Simulation summary

The Ru interstitial in ferroelectric orthorhombic zirconia was studied in HSE (remark: further charges may be stable), where its (4+/3+) thermodynamic transition level above the valence band edge equals 1.00 eV, its (4+/3+) thermodynamic transition level below the conduction band edge equals 4.51 eV, its (3+/2+) thermodynamic transition level above the valence band edge equals 1.78 eV, its (3+/2+) thermodynamic transition level below the conduction band edge equals 3.73 eV, its (2+/0) thermodynamic transition level above the valence band edge equals 3.61 eV and its (2+/0) thermodynamic transition level below the conduction band edge equals 1.90 eV.
Within HSE, N incorporated on the O sublattice in brookite titanium dioxide [Pbca] (Wyckoff 8c, x = 0.18, y = 0.51, z = 0.35) (remark: further charges may be stable) is found to have a (3+/-) thermodynamic transition level above the valence band edge of 1.91 eV and a (3+/-) thermodynamic transition level below the conduction band edge of 1.96 eV.
Sn incorporated on the In sublattice in tetragonal CuGeInSe4 [I-4] was studied in DD-RSH-CAM, where its (+/0) thermodynamic transition level above the valence band edge equals 1.70 eV, its donor ionization energy (+/0) equals 0.49 eV, its acceptor ionization energy (0/-) equals 1.81 eV and its (0/-) thermodynamic transition level below the conduction band edge equals 0.38 eV.
Within r²SCAN with HSE06 band edges, Tm on Ag's site in AgInW2O8 [P2/c] (remark: further charges may be stable; 4f levels left out) is found to have a (2+/+) thermodynamic transition level above the valence band edge of 2.51 eV and a (2+/+) thermodynamic transition level below the conduction band edge of 1.01 eV.